Relaxed structures from a DFT study of these cases:
- a parallel bilayer of GaS in AbbA BccB stacking; under a vertical pressure of 8 GPa, sites lettered from the bottom, anions in capitals
- a parallel bilayer of GaS midway between AbbA BccB and AbbA CaaC stacking; under a vertical pressure of 8 GPa, sites lettered from the bottom, anions in capitals
- a parallel bilayer of GaS in AbbA AbbA stacking; under a vertical pressure of 8 GPa, sites lettered from the bottom, anions in capitals
- a parallel bilayer of GaS sliding from AbbA BccB to AbbA CaaC stacking; under a vertical pressure of 8 GPa, sites lettered from the bottom, anions in capitals
- a parallel bilayer of GaS with its upper layer shifted 1/6 of the cell's long diagonal from AbbA AbbA stacking; under a vertical pressure of 8 GPa, sites lettered from the bottom, anions in capitals
- a parallel bilayer of GaS with its upper layer shifted 5/12 of the cell's long diagonal from AbbA AbbA stacking; under a vertical pressure of 8 GPa, sites lettered from the bottom, anions in capitals

They can include metastable forms, forms that only their symmetry keeps from distorting, and reference structures, such as a clean host or a free molecule. Many lattices were held, and may come from another functional.

A free-standing sheet (4 Ga and 4 S atoms), relaxed in r2SCAN+rVV10 under a vertical pressure of 8 GPa:
8
Lattice="3.0972 -1.7882 0 3.0972 1.7882 0 0 0 27" pbc="T T F"
S 0 0 7.494
Ga 2.065 0 8.514
Ga 2.065 0 10.889
S 0 0 11.92
S 0 0 15.08
Ga 2.065 0 16.111
Ga 2.065 0 18.486
S 0 0 19.506

A free-standing sheet (4 Ga and 4 S atoms), relaxed in r2SCAN+rVV10 with the layers' lateral shift held under a vertical pressure of 8 GPa:
8
Lattice="3.0972 -1.7882 0 3.0972 1.7882 0 0 0 27" pbc="T T F"
S 0.079 0 7.654
Ga 2.145 0 8.676
Ga 1.994 0 11.047
S 6.106 0 12.078
S 1.111 0 14.922
Ga 3.156 0 15.952
Ga 3.028 0 18.325
S 0.964 0 19.346

A free-standing sheet (4 Ga and 4 S atoms), relaxed in r2SCAN+rVV10 under a vertical pressure of 8 GPa:
8
Lattice="3.0972 -1.7882 0 3.0972 1.7882 0 0 0 27" pbc="T T F"
S 0 0 7.791
Ga 2.065 0 8.811
Ga 2.065 0 11.186
S 0 0 12.216
S 2.065 0 14.787
Ga 4.13 0 15.813
Ga 4.13 0 18.188
S 2.065 0 19.208

A free-standing sheet (4 Ga and 4 S atoms), relaxed in r2SCAN+rVV10 with the layers' lateral shift held under a vertical pressure of 8 GPa:
8
Lattice="3.0972 -1.7882 0 3.0972 1.7882 0 0 0 27" pbc="T T F"
S 6.165 0 7.765
Ga 2.035 0 8.786
Ga 2.094 0 11.16
S 0.031 0 12.19
S 2.556 0 14.811
Ga 4.631 0 15.839
Ga 4.666 0 18.214
S 2.601 0 19.234

A free-standing sheet (4 Ga and 4 S atoms), relaxed in r2SCAN+rVV10 with the layers' lateral shift held under a vertical pressure of 8 GPa:
8
Lattice="3.0972 -1.7882 0 3.0972 1.7882 0 0 0 27" pbc="T T F"
S 6.189 0 7.74
Ga 2.059 0 8.76
Ga 2.073 0 11.135
S 0.004 0 12.164
S 3.101 0 14.836
Ga 5.171 0 15.865
Ga 5.156 0 18.24
S 3.091 0 19.26

A free-standing sheet (4 Ga and 4 S atoms), relaxed in rev-vdW-DF2 under a vertical pressure of 8 GPa:
8
Lattice="3.1181 -1.8002 0 3.1181 1.8002 0 0 0 27" pbc="T T F"
S 0 0 7.484
Ga 2.079 0 8.515
Ga 2.079 0 10.898
S 0 0 11.943
S 0 0 15.057
Ga 2.079 0 16.102
Ga 2.079 0 18.485
S 0 0 19.516

A free-standing sheet (4 Ga and 4 S atoms), relaxed in rev-vdW-DF2 with the layers' lateral shift held under a vertical pressure of 8 GPa:
8
Lattice="3.1181 -1.8002 0 3.1181 1.8002 0 0 0 27" pbc="T T F"
S 0.093 0 7.655
Ga 2.174 0 8.687
Ga 1.994 0 11.066
S 6.132 0 12.112
S 1.133 0 14.888
Ga 3.19 0 15.933
Ga 3.035 0 18.313
S 0.957 0 19.345

A free-standing sheet (4 Ga and 4 S atoms), relaxed in rev-vdW-DF2 under a vertical pressure of 8 GPa:
8
Lattice="3.1181 -1.8002 0 3.1181 1.8002 0 0 0 27" pbc="T T F"
S 0 0 7.792
Ga 2.079 0 8.823
Ga 2.079 0 11.207
S 0 0 12.253
S 2.079 0 14.751
Ga 4.157 0 15.792
Ga 4.157 0 18.175
S 2.079 0 19.206

A free-standing sheet (4 Ga and 4 S atoms), relaxed in rev-vdW-DF2 with the layers' lateral shift held under a vertical pressure of 8 GPa:
8
Lattice="3.1181 -1.8002 0 3.1181 1.8002 0 0 0 27" pbc="T T F"
S 6.2 0 7.768
Ga 2.042 0 8.799
Ga 2.114 0 11.182
S 0.038 0 12.227
S 2.568 0 14.775
Ga 4.658 0 15.817
Ga 4.702 0 18.2
S 2.623 0 19.231

A free-standing sheet (4 Ga and 4 S atoms), relaxed in rev-vdW-DF2 with the layers' lateral shift held under a vertical pressure of 8 GPa:
8
Lattice="3.1181 -1.8002 0 3.1181 1.8002 0 0 0 27" pbc="T T F"
S 6.228 0 7.74
Ga 2.07 0 8.771
Ga 2.091 0 11.154
S 0.006 0 12.198
S 3.124 0 14.802
Ga 5.209 0 15.846
Ga 5.188 0 18.229
S 3.11 0 19.26

A free-standing sheet (4 Ga and 4 S atoms), relaxed in optB86b-vdW under a vertical pressure of 8 GPa:
8
Lattice="3.1107 -1.796 0 3.1107 1.796 0 0 0 27" pbc="T T F"
S 0 0 7.48
Ga 2.074 0 8.514
Ga 2.074 0 10.895
S 0 0 11.943
S 0 0 15.057
Ga 2.074 0 16.105
Ga 2.074 0 18.486
S 0 0 19.52

A free-standing sheet (4 Ga and 4 S atoms), relaxed in optB86b-vdW with the layers' lateral shift held under a vertical pressure of 8 GPa:
8
Lattice="3.1107 -1.796 0 3.1107 1.796 0 0 0 27" pbc="T T F"
S 0.094 0 7.651
Ga 2.17 0 8.686
Ga 1.988 0 11.062
S 6.117 0 12.111
S 1.131 0 14.889
Ga 3.184 0 15.937
Ga 3.027 0 18.314
S 0.954 0 19.35

A free-standing sheet (4 Ga and 4 S atoms), relaxed in optB86b-vdW under a vertical pressure of 8 GPa:
8
Lattice="3.1107 -1.796 0 3.1107 1.796 0 0 0 27" pbc="T T F"
S 0 0 7.788
Ga 2.074 0 8.823
Ga 2.074 0 11.203
S 0 0 12.252
S 2.074 0 14.752
Ga 4.148 0 15.796
Ga 4.148 0 18.176
S 2.074 0 19.211

A free-standing sheet (4 Ga and 4 S atoms), relaxed in optB86b-vdW with the layers' lateral shift held under a vertical pressure of 8 GPa:
8
Lattice="3.1107 -1.796 0 3.1107 1.796 0 0 0 27" pbc="T T F"
S 6.185 0 7.763
Ga 2.037 0 8.797
Ga 2.109 0 11.177
S 0.038 0 12.225
S 2.562 0 14.777
Ga 4.647 0 15.822
Ga 4.691 0 18.202
S 2.617 0 19.237

A free-standing sheet (4 Ga and 4 S atoms), relaxed in optB86b-vdW with the layers' lateral shift held under a vertical pressure of 8 GPa:
8
Lattice="3.1107 -1.796 0 3.1107 1.796 0 0 0 27" pbc="T T F"
S 6.213 0 7.734
Ga 2.065 0 8.768
Ga 2.085 0 11.149
S 0.006 0 12.196
S 3.116 0 14.804
Ga 5.196 0 15.851
Ga 5.176 0 18.232
S 3.102 0 19.266

A free-standing sheet (4 Ga and 4 S atoms), relaxed in LDA under a vertical pressure of 8 GPa:
8
Lattice="3.059 -1.7661 0 3.059 1.7661 0 0 0 27" pbc="T T F"
S 0 0 7.545
Ga 2.039 0 8.573
Ga 2.039 0 10.922
S 0 0 11.963
S 0 0 15.037
Ga 2.039 0 16.078
Ga 2.039 0 18.427
S 0 0 19.455

A free-standing sheet (4 Ga and 4 S atoms), relaxed in LDA with the layers' lateral shift held under a vertical pressure of 8 GPa:
8
Lattice="3.059 -1.7661 0 3.059 1.7661 0 0 0 27" pbc="T T F"
S 0.09 0 7.719
Ga 2.131 0 8.747
Ga 1.957 0 11.092
S 6.019 0 12.135
S 1.108 0 14.865
Ga 3.128 0 15.907
Ga 2.98 0 18.253
S 0.942 0 19.282

A free-standing sheet (4 Ga and 4 S atoms), relaxed in LDA under a vertical pressure of 8 GPa:
8
Lattice="3.059 -1.7661 0 3.059 1.7661 0 0 0 27" pbc="T T F"
S 0 0 7.864
Ga 2.039 0 8.892
Ga 2.039 0 11.241
S 0 0 12.284
S 2.039 0 14.72
Ga 4.079 0 15.758
Ga 4.079 0 18.107
S 2.039 0 19.134

A free-standing sheet (4 Ga and 4 S atoms), relaxed in LDA with the layers' lateral shift held under a vertical pressure of 8 GPa:
8
Lattice="3.059 -1.7661 0 3.059 1.7661 0 0 0 27" pbc="T T F"
S 6.082 0 7.839
Ga 2.002 0 8.867
Ga 2.075 0 11.215
S 0.038 0 12.257
S 2.52 0 14.745
Ga 4.571 0 15.785
Ga 4.612 0 18.133
S 2.573 0 19.161

A free-standing sheet (4 Ga and 4 S atoms), relaxed in LDA with the layers' lateral shift held under a vertical pressure of 8 GPa:
8
Lattice="3.059 -1.7661 0 3.059 1.7661 0 0 0 27" pbc="T T F"
S 6.109 0 7.809
Ga 2.03 0 8.837
Ga 2.051 0 11.185
S 0.006 0 12.227
S 3.065 0 14.773
Ga 5.11 0 15.815
Ga 5.089 0 18.163
S 3.05 0 19.191

A free-standing sheet (4 Ga and 4 S atoms), relaxed in r2SCAN+rVV10 with the layers' lateral shift held under a vertical pressure of 8 GPa:
8
Lattice="3.0972 -1.7882 0 3.0972 1.7882 0 0 0 27" pbc="T T F"
S 3.091 1.731 7.707
Ga 2.058 -0.057 8.728
Ga 2.073 0.05 11.101
S 3.101 -1.724 12.132
S 3.101 0.383 14.868
Ga 5.17 0.397 15.899
Ga 5.155 0.504 18.272
S 3.091 0.504 19.293
